{"formula": "first intermediate in the aqueous cleavage of the Ge-O bond of Ge(OH)3-OH by HF", "case": "3 further explicit waters, etchant at 1 mol/L, associative path; at this point: adduct", "xc": "ωB97M-V/SMD//B3LYP-D4", "Ge-O Wiberg bond order (bond to the leaving group)": 0.56}
{"formula": "the first transition state in the aqueous cleavage of the Ge-O bond of Ge(OH)3-OSiH3 (a cluster model of SiGe's oxide) by HF", "case": "6 further explicit waters, etchant at 1 mol/L, associative path; at this point: Ge-F forms", "xc": "ωB97M-V/SMD//B3LYP-D4", "Ge-O Wiberg bond order (bond to the leaving group)": 0.71, "intrinsic atomic orbital charge on the central Ge [e]": 1.76, "intrinsic atomic orbital charge on the leaving O [e]": -0.99, "Ge-F Wiberg bond order (forming bond)": 0.12}
{"formula": "second intermediate in the aqueous cleavage of the Ge-O bond of GeF3-OSi(OH)3 (a cluster model of a silicate of Ge) by OH⁻", "case": "3 further explicit waters, etchant at 1 mol/L, associative path; at this point: adduct", "xc": "ωB97M-V/SMD//B3LYP-D4", "Ge-O Wiberg bond order (bond to the leaving group)": 0.70, "intrinsic atomic orbital charge on the central Ge [e]": 1.86, "intrinsic atomic orbital charge on the leaving O [e]": -0.99}